| formula | symmetry | case | method | remark | result |
|---|---|---|---|---|---|
| bare wurtzite ZnO(10-10) | - | ordered monolayer of the phosphonic acid C8H19O3P (R-PO(OH)2 → RPO3H* + H*, R = octyl, H* on a surface anion) | rev-vdW-DF2 | not checked against measurements; a small difference, which magnifies errors; at one density or more, protons moved, so the layer isn't quite the equation's product | grafting energy per additional molecule between grafting densities of 2.39 and 2.98 nm⁻² (negative = favourable) -3.9 eV |
| Rh | Fm$\bar{3}$m | He$_{\mathrm{i}}$ defect, another low site, He next to 4 Rh, 1.65 Å from the nearest ideal Rh site | PBEsol on rescaled r²SCAN geometries | not checked against measurements | relative energy E$_{rel}$ with respect to the site most favoured by r2SCAN (He with 6 neighbouring Rh, no zero-point correction) 0.21 eV |
| gas-phase dissociation SiMeF → SiF + CH3 | - | - | B2GP-PLYP-D3(BJ)//ωB97X-D3(BJ) | not checked against measurements | energy required to break the bond at T = 0 K 3.12 eV |
| amorphous InGaZnO4 of low density (5.24 g/cm³) | - | Zn atom (bonded to 4 O; 3.42 Å from the defect) at an O vacancy (charge +2; the missing O was bonded to 1 In, 1 Ga and 1 Zn; nearest metals Zn at 2.2 Å, Ga at 3.0 Å, Zn at 3.4 Å, In at 3.4 Å and Zn at 3.4 Å) | LAK on r²SCAN geometries | such values missed their lab check; a learned potential made the glass; the structure isn't a minimum in HSE06; includes a lasting rearrangement of the glass | zinc-67 quadrupolar coupling C_Q 27.2 MHz |
| gas-phase electron-impact dissociative ionization Ca(allyl) + e⁻ → Ca⁺ + allyl + 2e⁻ | - | - | CCSD(T)//ωB97X-D3(BJ) | not checked against measurements | thermodynamic threshold energy at 0 K 7.65 eV |
| OH/NH-terminated β-Si$_3$N$_4$(0001) (6.0 OH/nm², 6.0 NH/nm²) | - | etch step (*N)2(*NH)SiF + HF(g) + HF(g) → (*N)2SiF2···*NH2 + HF(g) (HF adding across the Si-N back bond (to *NH), with a second HF as the proton's relay), 1.50 nm² cell | r²SCAN+rVV10 | the surface is metastable, as it has a lower form | change in outward dipole moment per cell after the reaction step and removal of any gaseous product, relative to the surface before the step 0.31 e Å |
| MeCHO adsorbed on amorphous SiO2 with 4.1 F per nm² | - | coverage 0.69 per nm², intact | r²SCAN+rVV10 | one small patch, and a learned potential made the glass; the surface is metastable, as it has a lower form; at best metastable, as a reacted form is lower in r2SCAN+rVV10 | surface deformation energy 0.10 eV; molecular deformation energy on adsorption 0.01 eV; adsorbate-surface interaction energy relative to the deformed fragments -0.66 eV; nonlocal dispersion contribution to the adsorption energy -0.33 eV |
| single Co adatom on Ta(110) with 0.25 ML Sn substituted into the top layer | - | - | transition-state theory on PBEsol with r²SCAN+rVV10's prefactor | not checked against measurements; functionals disagree on its spin; the added element's arrangement is assumed | k$_{hop}$ per path along the easiest direction (T = 25 °C) 1e-10 s⁻¹; k$_{hop}$ per path along the easiest direction (T = 100 °C) 3.4e-06 s⁻¹; k$_{hop}$ per path along the easiest direction (T = 250 °C) 0.47 s⁻¹; k$_{hop}$ per path along the easiest direction (T = 400 °C) 340 s⁻¹ |